Q: What does MACE-MPA-0 (machine-learned potential) give for MnNiPt6 (I4/mmm)?
A: The elastic constant C44 is 89.24 GPa, the Poisson's ratio (Hill average) is 0.356, the longitudinal speed of sound in a polycrystal is 4.398 km/s, the transverse speed of sound in a polycrystal is 2.082 km/s and the elastic Debye temperature is 283.6 K.

Task: estimate the N12 result for hexagonal ordered In0.5Sc0.5N (P-6m2).
Answer: energy relative to the P-3m1 order with 50% unlike pairs 35.29 meV/atom